First-principles data

At the DFT (r2SCAN) level, spinel CdRh$_2$O$_4$ (100) shows a surface energy σ of 1.66 J m⁻².

According to DFT (r2SCAN), palmierite-type Ba$_3$Nb$_2$O$_8$ (10$\bar{1}$1) [R$\bar{3}$m, No. 166] has an ionization energy of 4.73 eV.